Simulation summary

* hexagonal As1 C1 Hf1 Ti1 (space group P63mc): PET-MAD-S 1.6 (machine-learned potential) lowest optical phonon frequency at Γ (imaginary shown as negative) 87.03 cm^-1
* Ti2VSi3 (space group Amm2): PET-OMat-S (machine-learned potential) (remark: without LO-TO splitting) highest phonon wavenumber at q = 0 (without LO–TO splitting) 392 cm^-1